Computed values

With r2SCAN meta-GGA, we obtain for AgAuSn4Bi6 (P1) an average nearest-neighbor distance around Au (CN = 4) of 2.781 Å.
With r2SCAN meta-GGA, we obtain for Ca2Y2AgAuTe6 (Amm2) an average nearest-neighbor distance around Au (CN = 4) of 2.782 Å.
With r2SCAN meta-GGA, we obtain for Ca₂AgAuCu₂Si₄ (No. 21) an average nearest-neighbor distance around Au (CN = 4) of 2.480 Å.
Calculations on Na₂AgAuF₈ (No. 69) with r2SCAN meta-GGA yield an average nearest-neighbor distance around Au (CN = 4) of 1.937 Å.